am-InGaZnO₄, O atom (bonded to 1 In, 2 Ga and 1 Zn; to 1 In, 1 Ga and 1 Zn without the defect; 2.64 Å from the defect) at interstitial H (charge -1; as H on metal; nearest metals Ga at 1.5 Å, Zn at 2.3 Å, Ga at 2.5 Å, Ga at 2.9 Å and Zn at 3.0 Å)
functional: r²SCAN
remark: such values missed their lab check; a learned potential made the glass; the structure isn't a minimum in HSE06; usually not the lowest form at this charge
quadrupole coupling C_Q of ¹⁷O: -0.94 MHz
field-gradient asymmetry η: 0.85

α-quartz SiO2 [P3221], B on Si's site next to F on O's site, charge 0, atom: O with 1 B at 1.37 Å and 1 Si at 1.62 Å, 1.4 Å from the defect
functional: r2SCAN ΔSCF
remark: such values missed their lab check
core-level O 1s binding-energy shift (relative to the perfect crystal): -0.07 eV
initial-state part of the O 1s shift (relative to the perfect crystal): -0.10 eV
final-state (screening) part of the O 1s shift (relative to the perfect crystal): 0.03 eV